## Hg6TeO6F6 (space group R-3, No. 148)
r2SCAN results
net magnetization: 0.00 Bohr magnetons per atom

## Al4Ga (space group R-3m, No. 166)
r2SCAN results
modulus of rigidity: 26 GPa
modulus of elasticity: 71 GPa